Calculated properties

Q: What does HSE06+D3(BJ)//r2SCAN+rVV10 give for Ti_4/β-Si₃N₄(101̄0) with surface NH₂ and NH densities of 4.5 and 4.5 nm⁻², respectively (adsorbed without reacting with the surface) (remark: the same calculation in r2SCAN+rVV10 missed its lab check; may include a change of the surface itself; rests on an intact structure that is metastable against reacting with the surface; the flat form isn't level)?
A: The energy difference between heaped or upright and flat-lying structures (former minus latter) is -0.20 eV.